r²SCAN gives a Zn atom (bonded to 4 O; 3.79 Å from the defect) at interstitial H (charge -1; as H on metal; nearest metals Zn at 1.7 Å, Zn at 1.8 Å, In at 2.2 Å, Zn at 2.5 Å and In at 3.2 Å) in amorphous InGaZnO4 (remark: not checked against measurements; a learned potential made the glass; usually not the lowest form at this charge; without the cell's charged background, about 0.2 eV higher per unit of positive charge; with the core hole its sign may differ) an initial-state Zn 1s binding-energy shift (relative to its element's mean in the defect-free film) of 0.09 eV and an initial-state Zn 1s binding-energy shift (relative to the same atom without the defect) of -0.11 eV.